Computed values

Calculations on a Si dangling bond (backed by three Si) near the interface of HfO2/SiO2 on Si(001) (0.6 Å into the Si from interface 4, the lower (001) face of Si against SiO2, total charge 0, reaction: Si-H + H2O → Si-OH + H2) with RPBE (remark: one path at one site in one model; an end point may not be fully relaxed; the path dips below its start; not checked against measurements) yield an energy of the reaction's starting structure, taking the isolated uncharged passivated site plus H2O in vacuum as zero of 0.90 eV.